First-principles data

gaseous GaMe(NCO), name: (isocyanato)(methyl)gallium; G0W0@ωB97X-D3(BJ)//ωB97X-D3(BJ) (remark: not checked against measurements); electron binding energy of occupied level 7, numbered downward from the highest with degenerate levels taken together: 15.4 eV; electron binding energy of occupied level 8, numbered downward from the highest with degenerate levels taken together: 16.5 eV; electron binding energy of occupied level 9, numbered downward from the highest with degenerate levels taken together: 17.5 eV; electron binding energy of occupied level 10, numbered downward from the highest with degenerate levels taken together: 22.6 eV; electron binding energy of occupied level 11, numbered downward from the highest with degenerate levels taken together: 26.7 eV; electron binding energy of occupied level 12, numbered downward from the highest with degenerate levels taken together: 28.2 eV
gaseous Mo(CO)(NO), name: carbonyl(nitrosyl)molybdenum; G0W0@ωB97X-D3(BJ)//ωB97X-D3(BJ) (remark: not checked against measurements; a ground state's spin is unsure); electron binding energy of occupied level 7, numbered downward from the highest with degenerate levels taken together: 14.3 eV; electron binding energy of occupied level 8, numbered downward from the highest with degenerate levels taken together: 14.6 eV; electron binding energy of occupied level 9, numbered downward from the highest with degenerate levels taken together: 14.9 eV; electron binding energy of occupied level 10, numbered downward from the highest with degenerate levels taken together: 15.3 eV; electron binding energy of occupied level 11, numbered downward from the highest with degenerate levels taken together: 16.0 eV; electron binding energy of occupied level 12, numbered downward from the highest with degenerate levels taken together: 17.9 eV
gaseous SiMe3(CH2Ph), name: (benzyl)trimethylsilane; G0W0@ωB97X-D3(BJ)//ωB97X-D3(BJ); electron binding energy of occupied level 7, numbered downward from the highest with degenerate levels taken together: 13.7 eV; electron binding energy of occupied level 8, numbered downward from the highest with degenerate levels taken together: 14.2 eV; electron binding energy of occupied level 9, numbered downward from the highest with degenerate levels taken together: 14.3 eV; electron binding energy of occupied level 10, numbered downward from the highest with degenerate levels taken together: 14.5 eV; electron binding energy of occupied level 11, numbered downward from the highest with degenerate levels taken together: 15.4 eV; electron binding energy of occupied level 12, numbered downward from the highest with degenerate levels taken together: 15.6 eV
gaseous Pt(OH)(hfac), name: (hexafluoroacetylacetonato)(hydroxo)platinum; G0W0@ωB97X-D3(BJ)//ωB97X-D3(BJ) (remark: not checked against measurements); electron binding energy of occupied level 7, numbered downward from the highest with degenerate levels taken together: 12.4 eV; electron binding energy of occupied level 8, numbered downward from the highest with degenerate levels taken together: 13.2 eV; electron binding energy of occupied level 9, numbered downward from the highest with degenerate levels taken together: 13.7 eV; electron binding energy of occupied level 10, numbered downward from the highest with degenerate levels taken together: 15.4 eV; electron binding energy of occupied level 11, numbered downward from the highest with degenerate levels taken together: 15.8 eV; electron binding energy of occupied level 12, numbered downward from the highest with degenerate levels taken together: 16.3 eV
gaseous Ru(CO)4(SMe2), name: tetracarbonyl(dimethyl sulfide)ruthenium; G0W0@ωB97X-D3(BJ)//ωB97X-D3(BJ) (remark: not checked against measurements); electron binding energy of occupied level 7, numbered downward from the highest with degenerate levels taken together: 14.5 eV; electron binding energy of occupied level 8, numbered downward from the highest with degenerate levels taken together: 14.9 eV; electron binding energy of occupied level 9, numbered downward from the highest with degenerate levels taken together: 15.2 eV; electron binding energy of occupied level 10, numbered downward from the highest with degenerate levels taken together: 15.6 eV; electron binding energy of occupied level 11, numbered downward from the highest with degenerate levels taken together: 15.7 eV; electron binding energy of occupied level 12, numbered downward from the highest with degenerate levels taken together: 15.8 eV
gaseous SeCl(OMe), name: chloro(methoxo)selenium; G0W0@ωB97X-D3(BJ)//ωB97X-D3(BJ); electron binding energy of occupied level 7, numbered downward from the highest with degenerate levels taken together: 15.9 eV; electron binding energy of occupied level 8, numbered downward from the highest with degenerate levels taken together: 16.3 eV; electron binding energy of occupied level 9, numbered downward from the highest with degenerate levels taken together: 16.5 eV
gaseous BH2(CO), name: carbonyldihydridoboron; G0W0@ωB97X-D3(BJ)//ωB97X-D3(BJ) (remark: not checked against measurements); electron binding energy of occupied level 7, numbered downward from the highest with degenerate levels taken together: 18.1 eV; electron binding energy of occupied level 8, numbered downward from the highest with degenerate levels taken together: 18.5 eV; electron binding energy of occupied level 9, numbered downward from the highest with degenerate levels taken together: 20.9 eV; electron binding energy of occupied level 10, numbered downward from the highest with degenerate levels taken together: 21.7 eV; electron binding energy of occupied level 11, numbered downward from the highest with degenerate levels taken together: 35.3 eV
gaseous PF4, name: phosphorus tetrafluoride; G0W0@ωB97X-D3(BJ)//ωB97X-D3(BJ) (remark: not checked against measurements); electron binding energy of occupied level 7, numbered downward from the highest with degenerate levels taken together: 18.0 eV; electron binding energy of occupied level 8, numbered downward from the highest with degenerate levels taken together: 18.4 eV; electron binding energy of occupied level 9, numbered downward from the highest with degenerate levels taken together: 19.3 eV; electron binding energy of occupied level 10, numbered downward from the highest with degenerate levels taken together: 20.0 eV; electron binding energy of occupied level 11, numbered downward from the highest with degenerate levels taken together: 20.3 eV; electron binding energy of occupied level 12, numbered downward from the highest with degenerate levels taken together: 23.3 eV
gaseous SOCl2, name: thionyl chloride; G0W0@ωB97X-D3(BJ)//ωB97X-D3(BJ); electron binding energy of occupied level 7, numbered downward from the highest with degenerate levels taken together: 16.2 eV; electron binding energy of occupied level 8, numbered downward from the highest with degenerate levels taken together: 16.7 eV; electron binding energy of occupied level 9, numbered downward from the highest with degenerate levels taken together: 17.0 eV
gaseous Ti(SH)2, name: bis(sulfanyl)titanium; G0W0@ωB97X-D3(BJ)//ωB97X-D3(BJ) (remark: not checked against measurements); electron binding energy of occupied level 7, numbered downward from the highest with degenerate levels taken together: 11.2 eV; electron binding energy of occupied level 8, numbered downward from the highest with degenerate levels taken together: 13.7 eV; electron binding energy of occupied level 9, numbered downward from the highest with degenerate levels taken together: 21.6 eV
gaseous CoH2, name: cobalt dihydride; G0W0@ωB97X-D3(BJ)//ωB97X-D3(BJ) (remark: not checked against measurements); electron binding energy of occupied level 7, numbered downward from the highest with degenerate levels taken together: 15.3 eV
gaseous SiF2ClI, name: chlorodifluoroiodosilane; G0W0@ωB97X-D3(BJ)//ωB97X-D3(BJ); electron binding energy of occupied level 7, numbered downward from the highest with degenerate levels taken together: 16.5 eV; electron binding energy of occupied level 8, numbered downward from the highest with degenerate levels taken together: 17.4 eV; electron binding energy of occupied level 9, numbered downward from the highest with degenerate levels taken together: 18.3 eV; electron binding energy of occupied level 10, numbered downward from the highest with degenerate levels taken together: 19.9 eV